Simulation summary

We ran r2SCAN+U on Mo₃TlFr₂F₁₂ in No. 166 and found that its n-type DOS effective mass is 1.2 m0, its Nc at room temperature is 3.5e+19 cm⁻³, its spacing of the two lowest conduction bands in the spin channel of the CBM is 0.27 eV, its exchange splitting between the conduction band minima of the two spin channels is 0.13 eV, its mh is 4.2 m0 and its mh* (DOS) is 4.6 m0.
When urusovite (CuAlO₅As) is calculated with r²SCAN, the n-type DOS effective mass is 11 m0, the Nc at room temperature is 9.5e+20 cm⁻³, the spacing of the two lowest conduction bands in the spin channel of the CBM is 0.00 eV, the mh is 15 m0, the mh* (DOS) is 12 m0 and the effective density of states in the valence band at room temperature is 9.9e+20 cm⁻³.